Simulation summary

Formula & Space group & System & Theory & Remark & Static dielectric constant & observed \\
\hline
CaClPSr & P3m1 & - & PBEsol & - & 9.2 & - \\
elpasolite-type F$_{6}$GaK$_{2}$Na & Fm-3m & - & LDA & - & 7.9 & - \\
LiMgH3 & R3c & - & r2SCAN+D3(BJ) & - & 9.7 & - \\
AgAl$_{2}$CuSe$_{4}$ & I-4 & - & PBEsol & doubtful & 10.0 & - \\
Cd$_{3}$MgS$_{2}$Se$_{2}$ & R3m & - & PBEsol & doubtful & 9.6 & - \\
Br$_{6}$CsHfRb & I-4 & - & PBEsol & doubtful & 8.9 & - \\
Cl$_{6}$Li$_{2}$RbY & R-3 & P = 4 GPa & SG4 & - & 6.5 & - \\
BeLi$_{2}$SiTe$_{4}$ & I-4 & P = 4 GPa & r²SCAN & - & 8.0 & - \\
15R-zinc sulphide & R3m & [11-20] axis strained uniaxially by +2.4% & PBEsol & - & 9.0 & unstrained ZnS (phase not stated): static permittivity 8 (impurity-activated phosphor, unexcited, approximate value) \\
CsRbTe & F-43m & - & PBEsol & - & 6.2 & - \\
YScAl2N4 & C2/m & - & r2SCAN+D3(BJ)-ATM & - & 33.7 & - \\
NaO (sodium peroxide) & P6$_{3}$/mmc & P = 4.5 GPa & r²SCAN & - & 5.4 & - \\